Computed values

With LDA on r²SCAN+rVV10 geometries, we obtain for an unsupported (010) nanosheet comprising 6 cationic layers of orthorhombic Pca21-HfO2 (polar axis c, 1×2 cell, bare) (remark: not checked against measurements) a surface energy (mean of both faces) of 2.13 J/m2, an energy relative to the bulk monoclinic (P21/c) phase of 632.4 meV per cation, an energy of the crystal that it was cut from relative to the bulk monoclinic (P21/c) phase of 48.6 meV per cation and a magnitude of the difference between its faces' vacuum levels of 0.00 eV.